crystal & space group & system & functional & result \\
\hline
SrPbSO6 & P312 & - & optB86b-vdW & cell volume per atom 13.6 Å3/atom \\
orthorhombic ordered Mg$_{0.8}$Zn$_{0.2}$S$_{0.4}$Se$_{0.6}$ & Imm2, No. 44 & -0.75% (001) biaxial strain & GGA-PBEsol & static dielectric constant κ 7.6 \\
triclinic Al2 V2 Zn1 & P$\bar{1}$, No. 2 & - & GGA-PBEsol & cell volume per atom 14.0 Å3/atom \\
monoclinic ordered In$_{0.5}$Al$_{0.5}$Sb & P2/m, No. 10 & - & r²SCAN & mean Al-site bond distance (CN = 6) 2.874 Å \\